Formula	Symmetry	System	Method	Remark	Substitution energy [eV]
ordered In0.25Ga0.25Al0.5Sb	P222	titanium-for-aluminum substitution (6-fold site), 1 in 8	DFT (PBE)	doubtful: it includes the strain energy of another functional's geometry	0.04